Simulation summary

compound & case & theory & remark & result \\
\hline
amorphous In-Ga-Zn oxide (In:Ga:Zn = 5:1:6) & O atom (neighbours Zn at 1.98 Å (which has 4 O), In at 2.07 Å (4 O), Zn at 2.09 Å (4 O), Zn at 2.13 Å (4 O); 2.54 Å from the defect) at an O vacancy (charge +2; the missing O was bonded to 2 In and 2 Zn; nearest metals In at 2.5 Å, Zn at 2.6 Å, Zn at 2.6 Å, Zn at 2.6 Å and In at 2.7 Å) & LAK on r2SCAN geometries & such values missed their lab check; a learned potential made the glass & ¹⁷O quadrupole coupling C_Q (eQV_zz/h) -3.36 MHz; quadrupolar asymmetry 0.65 \\
H$_{2}$O on am-Ta$_{2}$O$_{5}$ with a surface OH concentration of 4.7×10¹⁴ cm⁻² & undissociated, 0.79 molecules/nm² & rev-vdW-DF2//r2SCAN+rVV10 & not checked against measurements; one small patch, and a learned potential made the glass; the surface is metastable, as it has a lower form & E$_{slab}$+ads − E$_{slab}$ − E$_{ads}$,free -0.70 eV \\